Calculated properties

Ta (Im-3m), step along [1-10] on the (110) surface, unreconstructed, one layer high, from the vicinal (3 3 -2) surface with terraces 4.9 Å wide, for the Ta atom with 13 neighbours within 3.41 Å / DFT (PBEsol) / outward relaxation perpendicular to the vicinal surface relative to the bulk-terminated position 0.10 Å / mean bond strain with respect to the bulk crystal -0.5 % / centroid of the occupied d-projected DOS with respect to EF -1.79 eV
diamond cubic Si (Fd-3m), Cu on Si's site, in its lowest form at each charge / HSE06 hybrid DFT (remark: the spin is unsure) / (-1/-2) charge transition level above the VBM at -1.5% hydrostatic volume change 0.979 eV / (-1/-2) charge transition level above the VBM at +1.5% hydrostatic volume change 0.965 eV / Fermi level above EV at which the stable charge state changes between -1 and -2, for the lowest-energy defect orientation at +1% strain under uniaxial stress along [110] 0.962 eV
activated complex for boron diffusion into the (111) face of Al3Sc terminated by aluminum and scandium, B coverage 1.1 × 10¹⁴ cm⁻², lowest-energy adsorption site ↔ lowest-energy subsurface site no deeper than 2.15 Å / rev-vdW-DF2 / smaller of the two boron normal-mode frequencies transverse to the reaction path with the host immobilized 130 cm⁻¹ / upper transverse-mode frequency of boron in the rigid-lattice approximation 571 cm⁻¹
dissociative electron attachment to gas-phase SiF(SH) yielding F⁻ and Si(SH) / B2GP-PLYP-D3(BJ)//ωB97X-D3(BJ) (remark: not checked against measurements) / thermochemical reaction threshold ΔE(0 K) 2.72 eV
low-density non-crystalline InGaZnO4 (mass density 4.75 g/cm³), O atom (neighbours Zn at 2.10 Å (which has 4 O), In at 2.15 Å (5 O), In at 2.16 Å (3 O), In at 2.36 Å (6 O); 2.87 Å from the defect) at an O vacancy (charge +1; the missing O was bonded to 2 In and 1 Zn; nearest metals In at 2.0 Å, In at 2.5 Å, Zn at 2.7 Å, Ga at 3.3 Å and In at 3.6 Å) / LAK on r2SCAN geometries (remark: a learned potential made the glass; this form is never the stable one in HSE06) / s contribution to the local spin moment in the PAW sphere 0.006 electrons / p contribution to the atom's net spin in its projector augmented-wave (PAW) sphere 0.072 electrons
OH-terminated amorphous HfO2 (6.7 OH nm⁻²), reaction O-H* + Ti(NMe2)4 → O-Ti(NMe2)3* + HNMe2 (Ti(NMe2)4 = tetrakis(dimethylamido)titanium), 1.19 nm² supercell / optB88-vdW//r2SCAN+rVV10 (remark: not checked against measurements; one patch of a glass that a learned potential made; other bonds change too) / ΔE_rxn (separated reactants → adsorbed products) -2.55 eV / net reaction energy with reactants and products at infinite separation -1.70 eV / ΔE_des (gaseous product) 0.84 eV
dehydrated amorphous SiO2 with strained, exposed Si sites and 1.4 free OH/nm², C atom (in C9H24N3Zr; bonded to 2 H, N and C; C-N 1.47 Å, C-C 1.53 Å) of reacted Zr(NEtMe)4 (split into C9H24N3Zr (on O and Si) and C3H8N (on Si)), coverage 0.69 × 10¹⁴ cm⁻² / HSE06 ΔSCF on r2SCAN+rVV10 geometries (remark: its lab check passed, but had no case like this; one small patch, and a learned potential made the glass; the surface is metastable, as it has a lower form; other products may be lower) / C 1s BE (vs. E_vac of the adsorbate-free surface, one-point calibration to experiment) 290.40 eV
the reaction Al(CH3CH(CH2)CH3)2Cl* → Al(CH3CH(CH2)CH3)2* + Cl* on Al-terminated RuAl(100) / RPBE//rev-vdW-DF2 (remark: this method puts whole depositions too far uphill) / ΔE_rxn (species adsorbed separately) 0.26 eV
bond scission of adsorbed WCl3 that gives WCl2* and Cl* on tungsten (110) / RPBE//rev-vdW-DF2 (remark: the barrier may be far too high, as the path may not begin at the reactant's lowest pose; further bonds break past the saddle) / ETS − EIS, with the adsorbed reactant as initial state 0.73 eV
2-atom Mo cluster on bare Si0.5Ge0.5(100), with buckled dimers (p(2×2)), adsorbed without reacting with the surface / r2SCAN+rVV10 (remark: this method missed its lab check; an atom lies within the surface; may include a change of the surface itself; rests on an intact structure that is metastable against reacting with the surface) / energy of the heaped or upright form less the flat-lying form 1.06 eV
clean (0001) surface of ruthenium, reaction Ru(PhEt)(Et-chd) → Ru(PhEt)* + Et-chd* (Ru(PhEt)(Et-chd) = (1-ethyl-1,4-cyclohexadiene)(ethylbenzene)ruthenium), 1.01 nm² supercell, gas pressure 10 Pa / transition-state theory on r2SCAN+rVV10 (remark: this method missed its lab check on sticking probabilities; a higher saddle may lie on the way) / log10(k_rev/s⁻¹) at 250 °C -12.3 / base-10 logarithm of the reactive sticking coefficient, 250 °C 0.0
the gas-phase dissociative electron attachment e⁻ + GeMe2(tBu) → GeMe2 + tBu⁻ / r2SCAN-D4//ωB97X-D3(BJ) (remark: not checked against measurements; a structure keeps a stray imaginary mode) / thermochemical reaction threshold ΔE(0 K) 1.86 eV